ZrTiGeSi<sub>3</sub> (space group C2, monoclinic), (1 0 0) facet, 6.5 Å film by PBEsol → DOS near E<sub>F</sub> (about ±0.2 eV) 0.591 states/eV per atom
CdNiTiTe<sub>4</sub> (space group R3m, rhombohedral), free-standing 2D crystal, 2 layers by LDA → DOS near E<sub>F</sub> (about ±0.2 eV) 0.746 states/eV per atom
Bi, (11-20)-oriented film, about 12 Å thick, with In for the outermost Bi by PBEsol → DOS near E<sub>F</sub> (about ±0.2 eV) 0.596 states/eV per atom
Au<sub>3</sub>CuSn<sub>4</sub> (space group C2/m, monoclinic), (1 0 0) facet, 5.4 Å film by LDA (remark: doubtful) → DOS near E<sub>F</sub> (about ±0.2 eV) 0.464 states/eV per atom
NbW<sub>2</sub>Mo<sub>3</sub> (space group C2/m, monoclinic), (1 0 0) facet, 19.0 Å film by r2SCAN → DOS near E<sub>F</sub> (about ±0.2 eV) 0.584 states/eV per atom
HfPtSi<sub>2</sub> (space group Pmn2<sub>1</sub>, orthorhombic), (0 1 0) facet, 11.5 Å film by revPBE → DOS near E<sub>F</sub> (about ±0.2 eV) 0.562 states/eV per atom
Mg<sub>2</sub>AuCd (space group Fm-3m, cubic), (1 1 0) facet, 4.7 Å film by WC → DOS near E<sub>F</sub> (about ±0.2 eV) 0.385 states/eV per atom
Ni<sub>2</sub>TlS<sub>2</sub> (space group I4/mmm, tetragonal), (1 0 1) facet, 7.1 Å film by PBEsol → DOS near E<sub>F</sub> (about ±0.2 eV) 0.957 states/eV per atom
monoclinic CoGe, (1 0 0) facet, 5.7 Å film by PBEsol → DOS near E<sub>F</sub> (about ±0.2 eV) 0.833 states/eV per atom
ReCoP (space group Pnma), (010) surface, 7.6 Å film by WC → DOS near E<sub>F</sub> (about ±0.2 eV) 0.934 states/eV per atom
FeB-type TiSi (space group Pnma), (001) surface, 7.4 Å film by PBEsol → DOS near E<sub>F</sub> (about ±0.2 eV) 1.048 states/eV per atom
CsCl-type LaHg (space group Pm-3m), (110) surface, 11.1 Å film by PBE → DOS near E<sub>F</sub> (about ±0.2 eV) 1.370 states/eV per atom
beta-tin Si, (0 0 1) facet, 12.4 Å film by SCC-DFTB (tight binding) → DOS near E<sub>F</sub> (about ±0.2 eV) 0.452 states/eV per atom
TiPdSi<sub>2</sub> (space group Pmn2<sub>1</sub>, orthorhombic) by PBEsol → DOS near E<sub>F</sub> (about ±0.2 eV) 0.417 states/eV per atom
TiNi2Al (space group Fm-3m), (110) surface, 4.2 Å film by LDA → DOS near E<sub>F</sub> (about ±0.2 eV) 1.184 states/eV per atom
AgAl (space group P-6m2, hexagonal), (11-20) facet, 5.9 Å film by PBE (remark: doubtful) → DOS near E<sub>F</sub> (about ±0.2 eV) 0.316 states/eV per atom
AlB<sub>2</sub>N<sub>2</sub>P (space group Imm2, orthorhombic), (1 0 0) facet, 6.4 Å film by PBE+D3 → DOS near E<sub>F</sub> (about ±0.2 eV) 0.082 states/eV per atom
1T-PtSe<sub>2</sub>, free-standing 2D crystal, 5 layers by LDA (remark: doubtful) → DOS near E<sub>F</sub> (about ±0.2 eV) 0.216 states/eV per atom
Li<sub>2</sub>GaPTe (space group P4/mmm, tetragonal), (1 1 0) facet, 7.6 Å film by PBE (remark: doubtful) → DOS near E<sub>F</sub> (about ±0.2 eV) 0.347 states/eV per atom
Co (space group Fm-3m, cubic), (0 0 1) facet, 5.3 Å film by PBE → DOS near E<sub>F</sub> (about ±0.2 eV) 1.513 states/eV per atom, spin polarisation near the Fermi level -78.66 %, largest local magnetic moment (spin contribution) 1.936 μB
Ga2PBi (space group R3m) by PBEsol → DOS near E<sub>F</sub> (about ±0.2 eV) 0.168 states/eV per atom, Fermi velocity averaged over the Fermi surface 4.524 10⁵ m/s
PtNiGeSi (space group P2<sub>1</sub>/m, monoclinic) by optB88-vdW → DOS near E<sub>F</sub> (about ±0.2 eV) 0.363 states/eV per atom
TaMoN<sub>2</sub> (space group P-3m1, trigonal), (10-10) facet, 7.4 Å film by LDA → DOS near E<sub>F</sub> (about ±0.2 eV) 0.389 states/eV per atom
TaNb<sub>2</sub>Al<sub>9</sub> (space group Immm, orthorhombic), (0 0 1) facet, 5.7 Å film by r2SCAN → DOS near E<sub>F</sub> (about ±0.2 eV) 0.576 states/eV per atom